Computed values

At the r²SCAN+rVV10 level, Hf4Ti3IrSi8 in No. 6 shows a DOS within ~0.4 eV of EF of 0.415 states/eV per atom.
According to GGA-PBE, a neutral In vacancy (site 4 of 4) in ordered In0.8Al0.2P in No. 8 (30-atom supercell) (remark: doubtful: the moment doesn't fit the electron count, so bands are partly filled on this k-mesh) has a total magnetic moment per cell of 0.580 μB and a largest local magnetic moment (spin contribution) of 0.141 μB.